First-principles data

## MnKF$_3$ in I4/mcm, Fe substitutional on Mn, substitution level 1/8
r²SCAN+rVV10 results
net spin magnetization integrated over the cell: 1 Bohr magnetons
maximum atom-resolved spin moment: 4.369 Bohr magnetons

## MgMnP in P4/nmm, Sn substituting for Mg, 1 in 8
GGA-PBEsol results
D(E) averaged from about 0.4 eV below to about 0.4 eV above E$_F$: 0.629 states/eV per atom
spin polarization P close to the Fermi level: -21.23 %
net spin magnetization integrated over the cell: 9.131 Bohr magnetons
maximum atom-resolved spin moment: 1.453 Bohr magnetons

## Pb$_2$Cs$_2$STe$_2$(010) surface in C2/m, 13.1 Å thick film
r²SCAN+SOC results
remark: doubtful: it includes the strain energy of another functional's geometry
E$_{surf}$: 0.17 J/m²

## tetragonal HfSrO$_3$, Y substitutional on Hf, substitution level 1/6
r²SCAN+D3(BJ)-ATM results
remark: doubtful: the cell's symmetry or starting geometry may have kept it from a lower structure
energy of substitution: 3.60 eV

## Cu$_3$Ni$_2$Co$_2$ in R$\bar{3}$m
r²SCAN results
total magnetic moment per atom: 0.73 μ_B/atom

## Sc4CP2 in Pbam
MACE-MPA-0 (machine-learned potential) results
remark: without LO-TO splitting
maximum zone-center phonon frequency (no LO-TO splitting): 534 cm-1

## Mn$_4$NbTi in P$\bar{3}$m1
MACE-MPA-0 (machine-learned potential) results
second-order elastic constant C$_{44}$: 50.10 GPa
max. Γ phonon freq. (computed cell): 291.5 cm-1
Poisson's ratio (Voigt–Reuss–Hill average): 0.356
aggregate compressional wave velocity V$_P$: 5.766 km s⁻¹
transverse wave speed c$_T$ in a polycrystalline solid: 2.723 km s⁻¹
elastic Debye temperature θ$_D$: 388.9 K

## Ba$_5$SbP$_2$ in Fmmm, neutral P vacancy, 32-site supercell, all Δμ = 0 relative to the elemental phases
vdW-DF-cx results
remark: doubtful: it includes the strain energy of another functional's geometry
defect formation energy: 4.02 eV

## TiZr$_2$N$_2$(010) surface in C2/m, 6.9 Å thick film
r²SCAN+SOC results
remark: doubtful: it includes the strain energy of another functional's geometry
E$_{surf}$: 1.69 J/m²

## IrAl6Si2 in P31m, neutral Al vacancy (4-fold site), 27-atom cell, from the pure elements
HSE results
remark: doubtful: it includes the strain energy of another functional's geometry
defect formation energy: 1.92 eV

## In$_4$NP$_3$ in P3m1
HSE results
calculated E$_{LUMO}$ − E$_{HOMO}$: 0.123 eV

## AlIn$_5$P$_2$As$_4$ in Cm, neutral interstitial Al, supercell of 36 atoms
HSE results
calculated largest gap near E$_F$: 0.486 eV
calculated E$_{LUMO}$ − E$_{HOMO}$: 0.000 eV

## Ga$_6$Co$_5$Mn in Immm, neutral Mn-on-Co antisite defect (site 1 of 3), 24-site supercell, all Δμ = 0 relative to the elemental phases
GGA-PBEsol results
defect formation energy: 0.46 eV

## Pt$_{22}$Al$_2$Rh$_3$ in P1, near configuration
GGA-PBEsol results
remark: doubtful: the reference from which the result counts may be unsound
pair interaction energy E$_{int}$ (negative values indicate attraction): 0.217 eV

## YNiO3 in Pnma, (001) surface, 7.7 Å film
r²SCAN results
average distance from each atom to its closest neighbor: 1.954 Å
slab thickness between the outermost nuclei: 6.823 Å
minimum atomic pair distance r$_{min}$: 1.850 Å

## Ag4SnSb in P4/mmm
GGA-PBEsol results
formation energy from the elements: 0.04 eV/atom

## CuO$_2$Br, film with its surfaces parallel to the (11$\bar{2}$0) planes, film thickness ~9 Å, plane indexed on the ordered lattice
rVV10 results
total magnetic moment per atom: 0.10 μ_B/atom

## CrBr2 in P42/mnm, (001) surface, 3.7 Å film
GGA-PBEsol results
total magnetic moment per atom: 1.33 μ_B/atom

## GaNiCoSc in F$\bar{4}$3m, neutral Sc-on-Co antisite defect, supercell of 32 atoms
GGA-PBEsol results
D(E) averaged from about 0.4 eV below to about 0.4 eV above E$_F$: 0.650 states/eV per atom
spin polarization P close to the Fermi level: 0.04 %
net spin magnetization integrated over the cell: 4.927 Bohr magnetons
maximum atom-resolved spin moment: 0.612 Bohr magnetons

## MgLi$_2$GeTe$_4$ in I$\bar{4}$, Br substitutional on Te, substitution level 1/16
GGA-PBEsol results
remark: doubtful
calculated largest gap near E$_F$: 0.449 eV

## SrPtCuAl5 in Imm2, (010) surface, 7.3 Å film
r²SCAN results
E$_{vac}$ − E$_F$: 3.89 eV

## V$_3$Se$_4$(010) surface in C2/m, 5.0 Å thick film
r²SCAN results
remark: not the ground state; doubtful: this method may have relaxed the cell to another structure than the given one
total magnetic moment per atom: 0.34 μ_B/atom

## Ni$_5$GeS$_2$ in I4/mmm, neutral Ge-on-S antisite defect, supercell of 32 atoms
HSE results
D(E) averaged from about 0.4 eV below to about 0.4 eV above E$_F$: 0.388 states/eV per atom

## Sn$_2$Si$_4$C$_5$Ge in P2, neutral C-on-Ge antisite defect, 48-site supercell, all Δμ = 0 relative to the elemental phases
HSE results
remark: doubtful: it includes the strain energy of another functional's geometry
defect formation energy: -1.80 eV